1. orthorhombic Nb₃VO₈ [Cmmm]: vdW-DF-C09 (remark: doubtful: it includes the strain energy of another functional's geometry) formation energy per atom -2.79 eV/atom